Task: estimate the HSE12s result for Ni2MgB2 (I4/mmm).
Answer: volume per atom 9.7 A^3/atom

Q: What does PBEsol give for Ga2AsBi (I-42d) (at 4.5 GPa)?
A: The volume per atom is 24.9 A^3/atom.

Task: estimate the HSE06 result for AlRhIrTi (I-4m2).
Answer: volume per atom 14.0 A^3/atom

Q: What does MACE-MPA-0 (machine-learned potential) give for Cd3Ag2Au4 (C2/m) (-1.6% biaxial strain parallel to (010))?
A: The volume per atom is 19.3 A^3/atom.